Simulation summary

DFT (r2SCAN) predicts that Mg3CaSi4P8 (P-4, #81) has a density of 2.29 g/cm³, an energy above competing phases of 55 meV/atom and a cohesive energy of 3.86 eV/atom. r²SCAN+rVV10 gives Fe3GaTe2 (P63/mmc) a density of 6.90 g/cm³, an energy above competing phases of 78 meV/atom, a cohesive energy of 3.90 eV/atom and a states at Fermi level of 0.59 per eV per atom. DFT (PBEsol) gives the Mg-Pd-Sn compound Mg2Pd2Sn (R-3m, #166) a density of 7.38 g/cm³ and a states at Fermi level of 0.34 per eV per atom. r²SCAN+rVV10 gives Mg2ZnBN3 (P-6m2) a density of 3.30 g/cm³, an energy above competing phases of -11 meV/atom and a cohesive energy of 4.60 eV/atom. Experimentally, GeS (Pnma) has a cohesive energy of 715 kJ/mol (heats of formation). Experimentally, GeS (amorphous) has a density of 3.31 g/cm³. DFT (r2SCAN) gives GeS (R3m) a density of 3.33 g/cm³ and a cohesive energy of 3.62 eV/atom. DFT (r2SCAN) gives NaCu2S2 (R3m) a density of 4.10 g/cm³, an energy above competing phases of 42 meV/atom, a cohesive energy of 3.56 eV/atom and a states at Fermi level of 0.48 per eV per atom. r²SCAN+D4 gives mercury(II) molybdate (I41/amd, #141) a density of 6.75 g/cm³. DFT (PBEsol) predicts that the magnesium hafnium sulfide MgHf3S6 (C2/m, #12) has a density of 6.25 g/cm³ and a states at Fermi level of 0.33 per eV per atom. DFT (r2SCAN) predicts that the Sr-Sn compound SrSn2 (Imma, #74) has a density of 5.73 g/cm³, an energy above competing phases of 98 meV/atom, a cohesive energy of 3.28 eV/atom and a states at Fermi level of 0.43 per eV per atom. DFT (r2SCAN) predicts that Mn3Ti3BP2 (P-62m, #189) has a density of 5.79 g/cm³, a cohesive energy of 4.97 eV/atom and a states at Fermi level of 0.486 per eV per atom. DFT (PBE) predicts that the Th-Rh-Au compound ThRhAu (P4/nmm, #129) has a density of 13.83 g/cm³, an energy above competing phases of -26 meV/atom, a cohesive energy of 5.83 eV/atom and a states at Fermi level of 0.49 per eV per atom. DFT (r2SCAN) predicts that Re7Sr4O28Cl (P1, #1) (non-spin-polarized) has a density of 4.61 g/cm³ and a cohesive energy of 5.72 eV/atom. r²SCAN+rVV10 predicts that magnesium hexafluorostannate (R-3, #148) has a density of 4.21 g/cm³, an energy above competing phases of -87 meV/atom and a cohesive energy of 4.53 eV/atom. DFT (r2SCAN) predicts that the Sr-Pb-Sn compound SrPb2Sn (P3m1, #156) has a density of 8.26 g/cm³, a cohesive energy of 3.10 eV/atom and a states at Fermi level of 0.169 per eV per atom. Measurements on NbS2 (phase not stated) find a cohesive energy of 5.68 eV per atom. Measurements on NbS2 (rhombohedral, R3m) find a density of 4.4 g/cm³ (298 K). DFT (r2SCAN) predicts that 1T-niobium disulfide has a density of 4.27 g/cm³, an energy above competing phases of 43 meV/atom, a cohesive energy of 5.28 eV/atom and a states at Fermi level of 0.67 per eV per atom. r²SCAN+rVV10 predicts that the cesium bismuth telluride CsBiTe4 (P4/nbm, #125) has a density of 6.15 g/cm³, an energy above competing phases of 61 meV/atom and a cohesive energy of 2.68 eV/atom.